DFT results

crystal, case, method, remark, result
bare W(110), "tetrakis(dimethylamido)hafnium adsorbed on a full inhibitor layer of thiophene (bound by thiophene → C4H4S*; 2.7 per nm²), 1.48 nm² cell, gas at 10 Pa", transition-state theory on rev-vdW-DF2//r2SCAN+rVV10, not checked against measurements; with estimated vibrations, "common logarithm of the fraction of sites occupied by the intact molecule at equilibrium at 250 °C, disregarding reactions -7.9"
OH-terminated amorphous HfO2 (6.7 OH nm⁻²), "reaction O-H* + HfCp2Me2 → O-Hf(C5H5)2Me* + CH4 (HfCp2Me2 = bis(cyclopentadienyl)dimethylhafnium) at a full inhibitor layer of acetylacetone (enol) (bound by Hacac + OH* → C5H7O2* + H2O; 3.3 per nm²), less one molecule per cell,, 1.19 nm² supercell", optB88-vdW//r2SCAN+rVV10, not checked against measurements; a higher saddle may lie on the way; a spectator ligand has slipped on or left its metal; an unconfirmed saddle; one patch of a glass that a learned potential made, "ΔE‡ relative to the separated reactants 1.70 eV; energy barrier with respect to the adsorbed state 2.50 eV; inhibitor-induced shift in transition-state energy (inhibited minus uninhibited surface, each at its best site) 2.16 eV"
gaseous Ga(acac), name: (acetylacetonato)gallium, ωB97M-V//ωB97X-D3(BJ), -, Ga 4s weight in the hole orbital created by vertical ionization 57 %; O 2p weight in the hole orbital created by vertical ionization 18 %; Ga 4p weight in the hole orbital created by vertical ionization 15 %; RMS radius of the orbital vacated by vertical ionization 1.8 Å
O vacancy near the amorphous SiO2/amorphous InGaZnO4 interface (model 2), "1.8 Å into the amorphous SiO2 from interface 2, total charge 0, reaction: the O vacancy + H2 → 2 H on its cations", HSE06 + transition-state theory with a kT/h prefactor, one path at one site in one model; may include a change elsewhere in the stack; not checked against measurements, "base-10 logarithm of the zero-point-corrected forward rate in s⁻¹ at 125 °C -10.1; base-10 logarithm of the zero-point-corrected forward rate in s⁻¹ at 400 °C -0.4; log10 of the reverse-reaction rate per second with zero-point vibrational energy correction, 125 °C -11.4; log10 of the reverse-reaction rate per second with zero-point vibrational energy correction, 400 °C -1.2"